Simulation summary

| Crystal | Symmetry | Case | Method | Result |
|---|---|---|---|---|
| MnFeCo3Ni3 | No. 99 | - | DFT (PBEsol) | near-Fermi-level density of states (DOS, window half-width ≈ 0.2 eV) 1.223 states/eV per atom; spin polarisation near the Fermi level 0.12 %; largest on-site spin moment 2.635 Bohr magnetons |
| Sr2PbMoO6 | Fm-3m | on the lattice of Sr2CaMoO6 | DFT (PBEsol) | near-Fermi-level density of states (DOS, window half-width ≈ 0.2 eV) 0.448 states/eV per atom |